Computed values

According to r²SCAN+rVV10, an inhibitor layer of benzaldehyde (bound by benzaldehyde → C7H5O* + ½ H2) on bare Mo(110) (1.54 nm² cell, 0.7 molecules per nm²) has an average oxygen–molybdenum distance for the bonds that attach the adsorbate to the surface of 1.98 angstrom, an average carbon–molybdenum distance for the bonds that attach the adsorbate to the surface of 2.38 angstrom, a mean Bader charge summed over the atoms of a molecule's largest adsorbed fragment of -1.94 e and a dipole moment change per cell with respect to the uninhibited surface (positive end outward = positive) of 0.25 e Å.